First-principles data

crystal	space group	case	functional	remark	result
4H-carborundum	P6$_3$mc, no. 186	tantalum substituting for carbon (Ta$_{C}$), 4H polytype, quasi-cubic (k) C site, charge +2, 1 unpaired electron, Ta relaxed off the site, no free-carrier scattering, averaged over directions	HSE06 (partly with r2SCAN force constants) + T-matrix and Boltzmann transport	the same calculation in r2SCAN missed its lab check on dopants that give free carriers; the defect's scattering is probably a little low; leaves out scattering by the defect's spin or reorientation; from a small supercell, whose images affect the defect strongly	defect concentration at which κ$_{latt}$(300 K) is 10% below its defect-free value 7.8e+17 cm⁻³; defect concentration at which κ$_{latt}$(300 K) is 50% below its defect-free value 1.4e+19 cm⁻³
hydroxylated anatase TiO2(001), with 4.7 terminal OH per nm²	-	reaction O-H* + Ti(NEtMe)4 → O-Ti(NEtMe)3* + HNEtMe (first ligand exchange), 1.28 nm² cell	r2SCAN+rVV10	-	Ti-O bond length of the newly formed bond in the product 1.93 Å
solid Pb(C14H24P)2 (C14H24P has SMILES Cc1c(C(C)(C)C)[p-]c(C(C)(C)C)c1C)	-	molecular crystal, space group P21/c, 4 formula units per primitive cell	r2SCAN-D4//rev-vdW-DF2	the same calculation in rev-vdW-DF2 missed its lab check on differences between like compounds	ΔE$_{sub}$ (static, no vibrations) 135.1 kJ/mol; ΔH$_{sub}$(298 K) estimated as ΔE$_{static}$ − 2RT 130.2 kJ/mol; change in D4 dispersion energy on sublimation (static, gas minus crystal) 103.8 kJ/mol
In-Zn-O in the amorphous phase (In:Zn at. ratio 5:1)	-	O atom (bonded to 3 In; to 4 In without the defect; 3.82 Å from the defect) at interstitial H (charge -1; as a hydroxyl; nearest metals In at 2.6 Å, In at 2.8 Å, In at 2.8 Å, In at 2.8 Å and In at 2.8 Å)	r²SCAN	not checked against measurements; a learned potential made the glass; it may ionize in a larger cell; metals trap two of the electrons, and in HSE06 such forms are almost never as stable as charge +1; includes a lasting rearrangement of the glass; without the cell's charged background, about 0.2 eV higher per unit of positive charge; with the core hole its sign may differ	ΔE$_B$(O 1s, initial state) with respect to the pristine-film O average -0.69 eV; initial-state O 1s core-level binding energy shift relative to the same atom in the defect-free structure -0.87 eV